Calculated properties

compound  space group  system  functional  remark  result
cubic KBH4  #216  uniaxially strained by +1% along [110]  SevenNet-l3i5 (machine-learned potential)  -  strain energy per atom 0.068 meV per atom; uniaxial stress (tension positive) 0.176 GPa
HfTi3O8  C222  +0.75% uniaxial strain along [100]  SevenNet-l3i5 (machine-learned potential)  -  strain energy per atom 0.295 meV per atom; uniaxial stress (tension positive) 1.030 GPa
Sb2 Se1 Te2  #160  biaxially strained by +1.6% in the (0001) plane, cell otherwise fixed  PBE+D3(BJ)  -  strain energy per atom 4.826 meV per atom; average in-plane stress (tensile positive) 1.620 GPa
cubic BaTiO3  Pm-3m  +2.4% biaxial strain in the (001) plane, other dimensions held  GGA-PBE  -  strain energy per atom 16.51 meV per atom; average in-plane stress (tensile positive) 7.960 GPa
Co1 Pd1  #164  -2% equibiaxial strain in (0001)  MEAM (force field)  not the ground state  strain energy per atom 12.55 meV per atom; average in-plane stress (tensile positive) -8.142 GPa
MoTe2  -  sheet, +4.5% uniaxial strain in its plane, at right angles to a shortest lattice vector, other dimensions held  SevenNet-l3i5 (machine-learned potential)  -  strain energy per atom 13.45 meV per atom; uniaxial stress as force per unit width (positive for tension) 2.509 N/m
ordered W0.5Mo0.5SeTe  #187  -1.5% equibiaxial strain in (0001)  optB88-vdW  -  strain energy per atom 6.157 meV per atom; average in-plane stress (tensile positive) -2.730 GPa
Mn1 Te1  #63  uniaxially strained by -1.2% along [010]  MACE-MPA-0 (machine-learned potential)  doubtful: it relaxed to a cell whose proportions differ from the given one's by over 8%  strain energy per atom 0.488 meV per atom; uniaxial stress (tension positive) -0.546 GPa
ordered Ta0.5Nb0.5P  #44  uniaxially strained by -1% along [010]  GGA-PBEsol  -  strain energy per atom 1.397 meV per atom; uniaxial stress (tension positive) -2.823 GPa
ordered W0.5Mo0.5SSe  #6  +3% equibiaxial strain in (001)  r2SCAN+D3(BJ)  -  strain energy per atom 26.36 meV per atom; average in-plane stress (tensile positive) 7.118 GPa
Sc5AlN6  C2/m  -1.5% biaxial strain in the (001) plane  GGA-PBEsol  -  strain energy per atom 7.587 meV per atom; average in-plane stress (tensile positive) -7.550 GPa
Al2 Mg3 N4  #15  -2.25% equibiaxial strain in (010)  PET-MAD-S 1.6 (machine-learned potential)  -  strain energy per atom 5.535 meV per atom; average in-plane stress (tensile positive) -3.580 GPa
ordered Sn0.25Ge0.75  #156  uniaxial [0001] strain of +2.4%, laterally clamped  GGA-PBEsol  -  strain energy per atom 5.531 meV per atom; uniaxial stress (tension positive) 2.865 GPa
zinc-blende ZnS  #216  -1% equibiaxial strain in (001)  GGA-PBE  -  strain energy per atom 0.966 meV per atom; average in-plane stress (tensile positive) -0.846 GPa
Nb1 O8 Ru1 W2  #65  uniaxially strained by +4.5% along [001]  GGA-PBEsol  -  strain energy per atom 16.58 meV per atom; uniaxial stress (tension positive) 10.26 GPa
InGa2AlO6  R3  +1% biaxial strain in the (0001) plane  MACE-MPA-0 (machine-learned potential)  -  strain energy per atom 2.667 meV per atom; average in-plane stress (tensile positive) 3.985 GPa
Ge7 Se1 Te6  #146  -1.2% equibiaxial strain in (0001)  PET-MAD-S 1.6 (machine-learned potential)  -  strain energy per atom 1.634 meV per atom; average in-plane stress (tensile positive) -0.787 GPa
Bi1 Sb1 Se1 Te2  #160  +3.6% equibiaxial strain in (0001)  PBEsol+D3(BJ)  -  strain energy per atom 16.74 meV per atom; average in-plane stress (tensile positive) 2.438 GPa
Sr2CuO4  I4/mmm  +3% uniaxial strain along [001]  DFT-LDA  -  strain energy per atom 6.800 meV per atom; uniaxial stress (tension positive) 5.690 GPa
Ge2 Sb2 Te5  #8  biaxially strained by +3.6% in the (100) plane, cell otherwise fixed  GGA-PBEsol  -  strain energy per atom 22.27 meV per atom; average in-plane stress (tensile positive) 3.022 GPa
ordered W0.25Mo0.75Se0.5Te1.5  #6  biaxially strained by +1% in the (001) plane, cell otherwise fixed  rev-vdW-DF2  -  strain energy per atom 2.341 meV per atom; average in-plane stress (tensile positive) 1.623 GPa
Ag3 Au1 In4  #156  uniaxially strained by +0.8% along [0001]  CHGNet 0.3.0 (machine-learned potential)  -  strain energy per atom 0.062 meV per atom; uniaxial stress (tension positive) 0.123 GPa
K5AgS3  P-62m  +3% biaxial strain in the (0001) plane, other dimensions held  MACE-MPA-0 (machine-learned potential)  -  strain energy per atom 9.461 meV per atom; average in-plane stress (tensile positive) 1.329 GPa
Cu2 O4 Sn1 Zn1  #164  -0.5% equibiaxial strain in (0001)  SevenNet-0 (machine-learned potential)  -  strain energy per atom 0.263 meV per atom; average in-plane stress (tensile positive) -0.616 GPa
ScCuTe2  P3m1  +2% uniaxial strain along [11-20], other dimensions held  GGA-PBE  -  strain energy per atom 2.747 meV per atom; uniaxial stress (tension positive) 1.730 GPa
Co1 Ga3  #136  uniaxial [100] strain of +2%, laterally clamped  SevenNet-l3i5 (machine-learned potential)  -  strain energy per atom 2.786 meV per atom; uniaxial stress (tension positive) 2.744 GPa
zinc-blende ZnSe  #216  uniaxially strained by -1% along [111]  GGA-PBE  -  strain energy per atom 0.658 meV per atom; uniaxial stress (tension positive) -0.827 GPa
ordered Ge0.5Si0.5O2  #65  uniaxially strained by -1.5% along [100]  rigid-ion Morse (force field)  -  strain energy per atom 2.251 meV per atom; uniaxial stress (tension positive) -5.525 GPa
AlBN2  Cm  -0.5% biaxial strain in the (001) plane  PW91  -  strain energy per atom 0.724 meV per atom; average in-plane stress (tensile positive) -2.662 GPa
Al3 As1 P2  #156  uniaxially strained by +1.5% along [0001]  GGA-PBEsol  -  strain energy per atom 2.014 meV per atom; uniaxial stress (tension positive) 2.071 GPa
ordered Ge0.125Si0.875  #160  -2% equibiaxial strain in (0001)  CHGNet 0.3.0 (machine-learned potential)  -  strain energy per atom 7.273 meV per atom; average in-plane stress (tensile positive) -2.967 GPa
ordered MoS1.75Se0.25  #156  -3% equibiaxial strain in (0001)  PBE+D3(BJ)  -  strain energy per atom 29.55 meV per atom; average in-plane stress (tensile positive) -9.224 GPa